| formula | symmetry | system | functional | calculated smallest direct gap [eV] |
|---|---|---|---|---|
| CsCaI3 | R-3c | (10-10) surface, 7.5 Å film | HSE06 | 4.549 |